Calculations on a 2D slab of Ga2S2Te (#166) (1-layer slab) with HSE06+D3(BJ) (remark: doubtful: it includes the strain energy of another functional's geometry) yield an E_f of -0.47 eV/atom.
With r²SCAN+SOC, we obtain for Mg2Cd3S3Se2 (Imm2) (remark: doubtful: it includes the strain energy of another functional's geometry) an E_f of -1.11 eV/atom.
Calculations on In2Ti5Ta (#139) with PBEsol yield an E_f of -0.14 eV/atom.
With PET-OMat-S (machine-learned potential), we obtain for CdPb2Se3 (#164) an E_f of -0.53 eV/atom.
Calculations on BaSc2S3 (P-3m1) with r²SCAN+SOC yield an E_f of -2.17 eV/atom.
Calculations on GeSi3C (R-3m) with HSE06 (remark: doubtful: it includes the strain energy of another functional's geometry) yield an E_f of 0.42 eV/atom.
With r²SCAN+D3(BJ), we obtain for Sn3S2Se4 (C2/m) an E_f of -0.48 eV/atom.
With r2SCAN, we obtain for Ga3NiRuCo (#139) (remark: doubtful: it includes the strain energy of another functional's geometry) an E_f of -0.32 eV/atom.